Calculated properties

Compound  Symmetry  Case  Functional  Remark  Isotropic ⁷⁵As hyperfine coupling a [MHz]  Axial ⁷⁵As hyperfine coupling b (A∥ = a + 2b) [MHz]
zinc blende GaAs  F-43m  Hᵢ–O_As center, charge +1, spin 1/2, about Cs symmetry, nucleus: As with 4 Ga at 2.45 to 2.46 Å, 2.45 Å from the atom with the most spin  hybrid DFT (HSE06)  this charge is never the stable one; the isotropic part lacks core polarization; in a test radical the isotropic part was over 25% off the all-electron value  49.2  14.1